{"formula": "niobium diboride", "sg": "#191", "case": "added Sn atom, on a B site, having kicked out the B atom", "xc": "r²SCAN", "magnetic moment of Sn [μB]": 0, "relaxation volume [Å³]": 31.1, "shortest Sn-B distance [Å]": 2.10, "shortest Sn-Nb distance [Å]": 2.65}